DD-PBE0 on HSE06 geometries run on α-Al2O3 [R-3c], Ga on Al's site next to N on O's site, charge +2, spin 1/2, about C1 symmetry, nucleus: Al with 6 O at 1.84 to 2.04 Å, 2.88 Å from the atom with the most spin (remark: the isotropic part lacks core polarization) finished: isotropic ²⁷Al HFCC = 13.8 MHz, ²⁷Al dipolar hyperfine coupling b (A_∥ = a_iso + 2b) = 2.12 MHz
r2SCAN on HSE06 geometries run on wurtzite AlN [P63mc], Li on Al's site next to Ti on Al's site, charge 0, spin 1/2, about Cs symmetry, nucleus: Al with 4 N at 1.87 to 1.91 Å, 1.89 Å from the atom with the most spin, mean of 2 alike (remark: the isotropic part lacks core polarization) finished: isotropic ²⁷Al HFCC = -25.8 MHz, ²⁷Al dipolar hyperfine coupling b (A_∥ = a_iso + 2b) = 0.71 MHz